LDA gives YAgAu3In [R3m] (remark: doubtful: the cell and its end members may not have kept one structure) an energy relative to the composition-weighted average of YAg4In and YAu4In in their F-43m forms of -25.36 meV atom⁻¹.